[PBEsol ΔSCF on r2SCAN+rVV10 geometries] OH-terminated amorphous Al2O3 (7.2 OH nm⁻²), surface Al atom (bonded to 5 O, and to I of the adsorbate; 2.0 Å below the adsorbate-free surface's top heavy atom) beside intact adsorbed HfI4, 0.90 nm⁻² coverage (remark: its lab check passed, but had no case like this; one small patch, and a learned potential made the glass; the surface is metastable, as it has a lower form; its calibration, in a metal, may not carry over; a bond of the surface opens): Al 2p3/2 core-level binding energy (CLBE, from the surface's pre-adsorption vacuum level, aligned to one measured peak) = 79.28 eV